PBE gives VSi2O6 (P42/mnm, #136) an atomic volume of 8.7 Å^3/atom. r2SCAN predicts that Cs2CaPdF6 (I4/mmm, #139) has a total magnetic moment per atom of 0.00 μB per atom. r2SCAN predicts that RbCrS (P4/nmm, #129) has a largest atomic magnetic moment of 3.36 μ_B, a μ_0M of 0.00 T, a magnitude of the spin polarization at the Fermi level of 0.0 % and an energetic preference for ferromagnetism over the lowest-lying alternative ordering of -515 meV per magnetic atom. r2SCAN gives Na2LiNbF6 (P21/c, #14) an atomic volume of 12.1 Å^3/atom. r²SCAN+U predicts that Cs2CuCrCl6 (Fm-3m) has a total magnetic moment per atom of 0.00 μB per atom. r2SCAN predicts that La2Be2TiO7 (C2/c, #15) has a mass density of 5.57 g/cc, an energy relative to competing phases of 86 meV/atom and a cohesive energy (E_coh) of 6.70 eV per atom. r²SCAN+rVV10 gives TlSbTe2 (R-3m, #166) a calculated E_gap of 0.17 eV. r2SCAN predicts that ScAlB2O6 (C2/c, #15) has an E_form of -3.11 eV per atom. rev-vdW-DF2 predicts that NbI2Cl2 (Immm) has a mass density of 4.64 g/cc and an energy relative to competing phases of -19 meV/atom. r2SCAN gives LaRh (Cmcm, #63) a bulk modulus of 80 GPa. r²SCAN+rVV10 predicts that BeAl2Te4 (I-4, #82) has a total magnetic moment per atom of 0.00 μB per atom. r²SCAN+rVV10 gives MnPO3F (P-3m1) a largest atomic magnetic moment of 4.28 μ_B, a μ_0M of 0.00 T and an energetic preference for ferromagnetism over the lowest-lying alternative ordering of -29.7 meV per magnetic atom.